free-standing (100) slab of nonpolar orthorhombic (Pbcn) ZrO2 with 6 cation layers, indexed on a 5.0 × 5.6 × 5.2 Å cell, with 1 HF taken up on each face per 29 Å² cell | HSE06 on r2SCAN+rVV10 geometries (remark: not checked against measurements; the Pbcn crystal isn't quite a minimum; the bare film is only metastable) | energy change from the bare film (per HF taken up, negative if favorable) -2.607 eV
a free-standing (001) film of 2 cation layers cut from monoclinic (P21/c) Hf0.5Zr0.5O2, Hf and Zr in alternate planes, with 2 × (O replaced by 2 F) on each face per 27 Å² cell | one-shot HSE06 on r2SCAN+rVV10 orbitals and geometries (remark: not checked against measurements; the bare film is only metastable) | energy change from the bare film (per O replaced by 2 F, taking up HF and giving off H2O, negative if favorable) -2.298 eV | change in ionisation energy from the bare film (from the bulk band edge, mean of both faces) 2.29 eV
slab model of the orthorhombic Pca21 HfO2 (011) surface (free-standing, 8 cation layers), polar axis c, with 3 × (O added as a peroxide) on each face per 37 Å² cell | r2SCAN on r2SCAN+rVV10 geometries (remark: not checked against measurements; includes the effect of the field from its faces' net charge; the bare film is only metastable) | energy change from the bare film (per O added as a peroxide, taking up O2, negative if favorable) 0.479 eV